DFT results

Formula & Case & Theory & Remark & Result \\
\hline
diffusion of S along the Σ11 (113)[1$\bar{1}$0] symmetric tilt GB in fcc Rh & - & r2SCAN meta-GGA & this method missed its lab check & energy of the substitutional S above the most stable state of S there 0.01 eV; energy of the pair of substitutional S and a vacancy on Rh sites above the most stable state of S there 0.73 eV; energy of the S interstitial or interstitialcy above the most stable state of S there 0.00 eV \\
gas-phase dissociative electron attachment e⁻ + C6H5Br → Ph⁻ + Br & parent molecule: bromobenzene & r²SCAN-D4//ωB97X-D3(BJ) & not checked against measurements & thermochemical threshold energy at 0 K 2.52 eV \\
the gas-phase dissociative ionization e⁻ + SnMe(NMe2)2 → SnMe(NMe2)⁺ + NMe2 + 2 e⁻ & - & B2GP-PLYP-D3(BJ)//ωB97X-D3(BJ) & not checked against measurements & thermochemical threshold energy at 0 K 8.53 eV \\
amorphous In-Ga-O with In:Ga = 1:5 & Ga atom (bonded to 4 O at 1.84 to 1.89 Å) (the higher in coupling of 2 such), defect-free, quenched sample 1 & r²SCAN with semicore states & such values missed their lab check; a learned potential made the glass & quadrupole coupling C_Q of ⁷¹Ga 11.1 MHz \\